cubic Ag (space group Fm-3m, #225), vacancy-mediated aluminum diffusion, on the Ag sublattice, in a pair with one Ag vacancy by RPBE on r2SCAN geometries (remark: not checked against measurements) → barrier to long-range 3D migration 0.47 eV, highest saddle-point energy for solute jumps, relative to the most stable solute–vacancy pair 0.47 eV, vacancy–solute binding energy, positive for attraction 0.06 eV
Hf (space group P63/mmc), Sc migration by the vacancy mechanism, on Hf's site, paired with a vacancy of Hf by optB86b-vdW on r2SCAN geometries (remark: not checked against measurements) → barrier to long-range 3D migration 0.96 eV, highest saddle-point energy for solute jumps, relative to the most stable solute–vacancy pair 0.77 eV, vacancy–solute binding energy, positive for attraction 0.00 eV